The boron vacancy (V_B) in rhombohedral boron carbide (Wyck. 18h, x/a = 0.17, y/b = 0.83, z/c = 0.14) was studied in r2SCAN with HSE06 band edges, where its emission linewidth at room temperature for hole capture by the -1 charge state equals 0.35 eV. Within r2SCAN+rVV10, orthorhombic germanium(IV) sulfide is found to have a theoretical minimum vertical gap between the valence and conduction bands of 2.83 eV. The phosphorus vacancy (V_P) in SnZnAsP (I212121, no. 24) (in the growth environment that most promotes this defect) was studied in r2SCAN with HSE06 band edges (remark: further charges may be stable), where its formation energy for EF in the middle of the band gap equals 1.35 eV. Within HSE, bromine interstitial migration in zinc-blende ZnTe (+1 charge state) (remark: The final single points moved r2SCAN's barrier by -0.15 eV, so it depends on the k-points, or on which electronic state a run finds; this method missed its lab check) is found to have an Em (3D) of 0.55 eV. Within r²SCAN, Magnéli phase V8O15 (001) (outermost layer O, subsurface V2O, O, O and O) is found to have an isotropic part of the surface stress tensor (positive for tension) of -0.1 N/m. Within r2SCAN+rVV10 with HSE06 band edges, the tellurium vacancy (V_Te) in ScYRb2Te4 (P2/m, no. 10) (2n position, fractional coordinates 0.28, 0.5, 0.31) (remark: further charges may be stable) is found to have an emission linewidth at room temperature for hole capture by the +1 charge state of 0.30 eV. The (100) surface of barium molybdate (BaMoO4) (I41/amd, no. 141) (outermost layer O, subsurface BaMoO2) was studied in r²SCAN, where its γ_surf equals 0.29 J m-2. A randomly mixed alloy of BN0.031As0.969 (F-43m, no. 216) was studied in r²SCAN, where its enthalpy of mixing equals 56.2 meV/atom, its alloy interaction parameter equals 3.772 eV per shared site, its crystallographic density Dx equals 5.20 g cm⁻³ and its relative volume deviation from Vegard's law equals 0.2 %. Within HSE, a gallium–magnesium defect pair (Ga_Si–Mg_Si) in 4H-silicon carbide is found to have a complex binding energy (energy released on pairing) for Ga_Si^{-} + Mg_Si^{+} → (Ga_Si–Mg_Si)^{0} of 0.42 eV, a complex binding energy (energy released on pairing) for Ga_Si^{-} + Mg_Si^{0} → (Ga_Si–Mg_Si)^{-} of 0.08 eV, a complex binding energy (energy released on pairing) for Ga_Si^{-} + Mg_Si^{-} → (Ga_Si–Mg_Si)^{2-} of -0.29 eV and a complex binding energy (energy released on pairing) for Ga_Si^{-} + Mg_Si^{2-} → (Ga_Si–Mg_Si)^{3-} of -1.01 eV. The neutral barium vacancy (V_Ba) in Sn2CaBa3 (Ibam, no. 72) (4a position, fractional coordinates 0, 0, 0.25, barium-rich environment) was studied in r²SCAN, where its defect formation energy equals 1.66 eV. Within r²SCAN, Co2Mn (021) (Cmcm, no. 63) (outermost layer Mn, subsurface Co) is found to have an isotropic part of the surface stress tensor (positive for tension) of 2.2 N/m. An aluminum–aluminum defect pair (Al_Hf–Al_Hf) in monoclinic hafnium dioxide was studied in HSE (remark: the host may rearrange around Al_Hf–Al_Hf(+2); a lower state of Al_Hf–Al_Hf(+2) may be missing; shallow levels aren't counted), where its highest stable charge state q_max equals 2 e. Within r2SCAN+rVV10 with HSE06 band edges, chromium substituting for magnesium (Cr_Mg) in AlMg2AgSe4 (I-42m, no. 121) (in the growth environment that most promotes this defect) is found to have a formation energy for EF in the middle of the band gap of 1.20 eV. The barium self-interstitial (Ba_i) in 9R-barium metasilicate was studied in HSE (remark: further charges may be stable), where its (2+/0) transition level above the valence band equals 3.18 eV and its (2+/0) transition level below the conduction band equals 2.13 eV. Nickel substituting for magnesium (Ni_Mg) in Mg2Si2As3P (C2, no. 5) (in the growth environment that most promotes this defect) was studied in r2SCAN with HSE06 band edges, where its formation energy for EF in the middle of the band gap equals 1.24 eV. Within HSE, interstitial Ge in MgGeP2 (I-42d) is found to have a (2+/+) double donor level above the valence band of 0.89 eV and a (2+/+) double donor level below the conduction band of 1.22 eV. Within r2SCAN+rVV10 with HSE06 band edges, the sulfur vacancy (V_S) in Ge4SeS3 (P-1, no. 2) (Wyckoff position 2i (0.3, 0.81, 0.85), at the chemical potential limit that most favours the defect) (remark: further charges may be stable) is found to have a formation energy for EF in the middle of the band gap of 1.79 eV. Within r2SCAN with HSE06 band edges, Ni vacancy in Ta2Ni3S8 (Pbam) (site 2a at 0 0 0, in the growth that favours it most) (remark: further charges may be stable) is found to have a formation energy for EF in the middle of the band gap of 1.89 eV. The (10-11) surface of 9R-BaRuO3 (R-3m) (ending in half a plane of BaO over Ba) was studied in r²SCAN, where its isotropic part of the surface stress tensor (positive for tension) equals 0.6 N/m. Pd2Te3 (R-3m, no. 166) was studied in r2SCAN+rVV10, where its V/N equals 23.1 Å3/atom. Within r2SCAN with HSE06 band edges, oxygen substituting for nitrogen (O_N) in Hf2N2S (Immm, no. 71) (remark: further charges may be stable) is found to have a (+/0) donor level above the valence band of 3.19 eV and a (+/0) donor level below the conduction band of 0.01 eV. The barium self-interstitial (Ba_i) in Sc2BaTe4 (Pnma, no. 62) (in the growth environment that most promotes this defect) was studied in r2SCAN+rVV10 with HSE06 band edges (remark: further charges may be stable), where its energy of formation for net charge +2 with the electron chemical potential at the VBM equals 2.29 eV, its energy of formation for net charge +1 with the electron chemical potential at the VBM equals 3.24 eV and its energy of formation for net charge 0 with the electron chemical potential at the VBM equals 4.26 eV. Within r2SCAN+rVV10 with HSE06 band edges, the cadmium vacancy (V_Cd) in Cd4Te3S (Pmn21, no. 31) (4b (0.23, 0.68, 0.0)) (remark: further charges may be stable) is found to have a spectral width of the emission at room temperature (e⁻ capture, initial q = -1) of 0.35 eV. Within r2SCAN with HSE06 band edges, nitrogen substituting for oxygen (N_O) in K3Ge(OH)S3·H2O (P-1, no. 2) (on the 2i (0.46, 0.51, 0.21) site) is found to have a zero-phonon line (ZPL) for electron capture at q = 0 of 2.70 eV, a reorganization energy for electron capture by the q = 0 defect of 1.59 eV, a mean phonon energy of the q → q − 1 electron-capture transition with q = 0 of 43 meV, a classical barrier for nonradiative electron capture in the 0 charge state of 0.19 eV, an emission maximum assuming radiative electron capture by a center of charge 0 of 1.10 eV and a spectral width of the emission at room temperature (e⁻ capture, initial q = 0) of 0.75 eV. A hydrogen interstitial (H_i) in ZnMg2Se2S (Cmc21, no. 36) was studied in HSE, where its (+/−) transition level above the valence band equals 2.15 eV and its (+/−) transition level below the conduction band equals 1.38 eV. Within r²SCAN, a neutral F vacancy in BaCuInF7 (C2/c) (site 8f at 0.12 0.38 0.01, F-rich) is found to have a formation energy without structural relaxation of 4.57 eV. La5Si2P2 (110) (Cmce, no. 64) (outermost layer half a layer of La, subsurface La and Si) was studied in r2SCAN+rVV10, where its outward displacement of the outermost La atoms relative to the slab centre equals 0.01 angstrom. Within r²SCAN, the neutral nitrogen vacancy (V_N) in antiperovskite PdMn3N (Pm-3m, no. 221) (N-rich growth conditions) is found to have a defect formation energy of 1.77 eV. Within r2SCAN+rVV10 with HSE06 band edges, Tl vacancy in Tl2SiS3 (P-1) (site 2i at 0.31 0.26 0.61) (remark: further charges may be stable) is found to have a number of unpaired spins in charge state 0 of 1 and a number of unpaired spins in charge state -1 of 0.00. A carbon-on-aluminum antisite (C_Al) in T2-Al2MgC2 was studied in r2SCAN with HSE06 band edges, where its number of unpaired spins in charge state +1 equals 0.00, its number of unpaired spins in charge state 0 equals 1, its number of unpaired spins in charge state -1 equals 0.00 and its number of unpaired spins in charge state -2 equals 1. ZnCd2Hg2Te5 (I-4m2, no. 119) was studied in r2SCAN+rVV10, where its NN Zn–Te separation equals 2.67 angstrom, its NN Cd–Te separation equals 2.81 angstrom and its NN Hg–Te separation equals 2.81 angstrom. Within HSE, a hydrogen interstitial (H_i) in MgSiAsP (Cc, no. 9) is found to have a (+/−) transition level above the valence band of 1.32 eV and a (+/−) transition level below the conduction band of 0.54 eV.